Simulation summary

| compound | symmetry | case | method | remark | result |
|---|---|---|---|---|---|
| VNb2TaO8 | Pm | +4.5% shear strain between [010] and [100] | MACE-MPA-0 (machine-learned potential) | - | energy relative to the unstrained cell 4.905 meV/atom; shear stress 2.909 GPa |
| orthorhombic Ce2CoAgIn | Pmc21 | +2% equibiaxial strain in (100) | MACE-MPA-0 (machine-learned potential) | - | energy relative to the unstrained cell 4.277 meV/atom; mean in-plane stress, positive in tension 1.475 GPa |
| orthorhombic MgTiGeO5 | Amm2 | biaxially strained by +2.4% in the (010) plane, cell otherwise fixed | rigid-ion Morse (force field) | - | energy relative to the unstrained cell 12.24 meV/atom; mean in-plane stress, positive in tension 6.812 GPa |
| zinc-blende AlP | - | strained +0.75% in shear between [110] and [001] | PBE0 | doubtful: it includes the strain energy of another functional's geometry | energy relative to the unstrained cell 0.248 meV/atom |